diffusion of the interstitial O along the coincidence interface of Si-terminated NiSi2(111) with Ta-terminated WC-type TaN(0001), lattices matched 7:12 by surface cells, in-plane rotation 10.9°, TaN lattice strained to fit by -1% and -1% by PBEsol (remark: the same calculation in r2SCAN missed its lab check; an idealized interface) => E_segr vs the same defect in bulk NiSi₂ (<0 = bound) -2.02 eV